crystal, space group, system, functional, remark, result
CdBe5S5Se, No. 156, -, r²SCAN, -, lowest zone-centre optic mode frequency (negative when imaginary) 47.83 cm⁻¹; mean clamped-ion dielectric constant 5.233; long-wavelength index of refraction (isotropic average) 2.288; birefringence Δn (ne − no) 0.068
MgTa3C, No. 221, -, LDA, -, lowest zone-centre optic mode frequency (negative when imaginary) 96.03 cm⁻¹
LaPdAs, I41md, -, PBEsol, -, lowest zone-centre optic mode frequency (negative when imaginary) 46.19 cm⁻¹
Ba3SrTa2O9, P-3m1, +2.4% biaxial strain in the (10-10) plane, PBEsol, -, lowest zone-centre optic mode frequency (negative when imaginary) -104.4 cm⁻¹
perovskite BiInO3, No. 33, "+2.4% biaxial strain in the (001) plane, other dimensions held", PBEsol, -, lowest zone-centre optic mode frequency (negative when imaginary) 38.11 cm⁻¹; mean clamped-ion dielectric constant 6.194; long-wavelength index of refraction (isotropic average) 2.489
CaSn2Sb, P4/mmm, "-4.5% biaxial strain in the (001) plane, other dimensions held", PET-OMat-S (machine-learned potential), -, lowest zone-centre optic mode frequency (negative when imaginary) 63.58 cm⁻¹
Mo2WRu3Ni6, No. 12, -2.4% biaxial strain in the (001) plane, PET-OMat-S (machine-learned potential), -, lowest zone-centre optic mode frequency (negative when imaginary) 86.01 cm⁻¹
TiPdAu2, No. 59, -, EAM (force field), -, lowest zone-centre optic mode frequency (negative when imaginary) 53.43 cm⁻¹
Hf2TiS6, No. 164, +2% biaxial strain in the (0001) plane, LDA, -, lowest zone-centre optic mode frequency (negative when imaginary) -64.30 cm⁻¹
gamma′-TiNi3, -, -, GAM, -, lowest zone-centre optic mode frequency (negative when imaginary) 213.9 cm⁻¹
In2TeSe, P4mm, -, optB88-vdW, -, lowest zone-centre optic mode frequency (negative when imaginary) 35.87 cm⁻¹
LiCo2Si, No. 225, on the lattice of LiRh2Si, HSE06, doubtful, lowest zone-centre optic mode frequency (negative when imaginary) 159.5 cm⁻¹